Simulation summary

WC predicts that the (11-20) surface plane of ordered Sc0.75In0.25N [R-3m] (4.8 Å thick film) (remark: doubtful: it includes the strain energy of another functional's geometry) has an E_surf of 2.9 J m-2. DFT-LDA gives the (100) surface plane of orthorhombic GeMgN2 (5.5 Å thick film) an electron affinity (EA) of 3.5 eV. GFN1-xTB (tight binding) gives Al2GaP3 [Imm2] an atomic volume of 22 Å3/atom. HSEsol predicts that neutral zinc on the indium site (ZnIn) in spinel In2O4Zn (28 atoms per supercell) has a computed largest energy gap near the Fermi level of 1.764 eV, a computed energy gap between occupied and unoccupied states of 0.000 eV, a cell spin magnetic moment of 1 Bohr magnetons and a highest spin moment of any atom of 0.146 Bohr magnetons. HSE06 hybrid DFT predicts that Fe3O4 [F-43m] has a highest spin moment of any atom of 3.826 Bohr magnetons. Measurements on Fe3O4 (Fd-3m) find an ordered moment of 3.7 μB (powder, for Fe, 298 K, B (octahedral) site, room temperature uncertain). r2SCAN meta-GGA predicts that mercury incorporated on the indium sublattice (HgIn) in CoCuInSb [Pmn21] (1/8 substitution) has a N(E) within ~0.4 eV of EF of 0.560 states/eV per atom. DFT (PBEsol) gives the (11-20) surface plane of AlInO3 [R3c] (7.7 Å thick film) an electron affinity (EA) of 4.8 eV. HSE03 gives bismuth incorporated on the germanium sublattice (BiGe) in scheelite-type GeHfO4 (1/4 substitution) a computed largest energy gap near the Fermi level of 2.702 eV, a computed energy gap between occupied and unoccupied states of 0.743 eV, a cell spin magnetic moment of 1 Bohr magnetons and a highest spin moment of any atom of 0.170 Bohr magnetons. PBE+D4 gives AlGaIn2O6 [Cm] a computed largest energy gap near the Fermi level of 1.817 eV and a computed energy gap between occupied and unoccupied states of 1.817 eV. DFT (PBEsol) predicts that the (0001) surface plane of Cs [P63/mmc] (13.2 Å thick film) (remark: doubtful: it includes the strain energy of another functional's geometry) has an E_surf of 0.1 J m-2. DFT (PBEsol) gives Ga3AlP3As [R3m] a lattice parameter a of 3.888 Å and a unit-cell edge length c of 38.12 Å. r2SCAN+rVV10 gives an isolated sheet of CdI2-type NiO2 (3 ML) an electron affinity (EA) of 7.1 eV. DFT (PBEsol) gives Sc2AlN3 [Cmc21] a CBM effective mass of 0.48 m_e. r2SCAN meta-GGA predicts that a sheet of TaW2S6 (remark: doubtful: the cell and its end members may not have kept one structure) has an E_mix (reference: WS2 and TaS2 sheets of the same type) of 12.38 meV/atom. DFT (PBE) gives the (11-20) surface plane of C4Nb3Zr [R-3m] (4.8 Å thick film) a vacuum work function of 3.8 eV. DFT (PBEsol) gives the (11-20) surface plane of LiNbO3-type LiO3Ta (7.7 Å thick film) (remark: doubtful) a shortest interatomic distance of 1.780 Å. PBE+D3(BJ) predicts that a sheet of Nb3Cl8 [P-3m1] (3 layers) has a cleaving energy of 0.3 J m-2. MS2 gives zinc-blende AlP [F-43m] an atomic volume of 21 Å3/atom. DFT (PBE) gives GeNi7PtSi3 [Pm] a formation enthalpy of -0.5 eV atom⁻¹. DFT (PBEsol) predicts that the (100) surface plane of Co2NiPt3 [C2/m] (6.5 Å thick film) has a N(E) within ~0.2 eV of EF of 1.444 states/eV per atom, a DOS spin polarization near EF of -70.37 % and a highest spin moment of any atom of 1.951 Bohr magnetons. DFT-LDA gives the (11-20) surface plane of ordered In0.5Al0.5P [R3m] (8.0 Å thick film) an electron affinity (EA) of 4.4 eV. MACE-MPA-0 (machine-learned potential) gives SnSi2GeO8 [P-1] a formation enthalpy of -2.2 eV atom⁻¹. DFT (PBEsol) predicts that Ge4ScTa [F222] has a lattice parameter a of 5.101 Å, a b-axis lattice constant of 8.701 Å, a unit-cell edge length c of 8.944 Å, a ρ of 8.641 g/cm3, a mean nearest-neighbour distance of 2.667 Å and a shortest interatomic distance of 2.660 Å. DFT (PBE) predicts that pyrite-type IrO2 has a N(E) within ~0.4 eV of EF of 0.625 states/eV per atom. PET-MAD-S 1.6 (machine-learned potential) gives an isolated sheet of AlGa2In3S3Se3 (remark: doubtful: the cell and its end members may not have kept one structure) an E_mix (reference: InGaSSe and InAlSSe sheets of the same type) of -3.019 meV/atom. PW91 predicts that Y2Re4SiGeC2 [Amm2] (remark: doubtful: the cell and its end members may not have kept one structure) has a ΔH_mix relative to YRe2SiC (Cmcm) and YRe2GeC (Cmcm) of -1.238 meV/atom. PBE+D3(BJ) gives the (11-20) surface plane of Al3As2P [P3m1] (10.0 Å thick film) an electron affinity (EA) of 4.6 eV. DFT (PBE) gives the (100) surface plane of ordered PbS0.6Se0.4 [Imm2] (6.4 Å thick film) an electron affinity (EA) of 3.9 eV. DFT (PBE) gives a neutral Ru vacancy (site 4 of 5) in Ru5Pt3 [Pmm2] (32-atom cell, Pt-rich) a formation energy of 1.7 eV. DFT-LDA gives a sheet of ZrNCl [R-3m] (2 layers) a cleaving energy of 0.2 J m-2. DFT (PBEsol) gives Ge6Si [C2/m] a computed energy gap between occupied and unoccupied states of 0.189 eV. DFT (PBEsol) predicts that the (11-20) surface plane of ordered Ta0.25Nb0.75N [P-6m2] (4.4 Å thick film) has a mean nearest-neighbour distance of 2.024 Å, a height difference between the highest and lowest nuclei in the film of 2.936 Å and a shortest interatomic distance of 1.986 Å.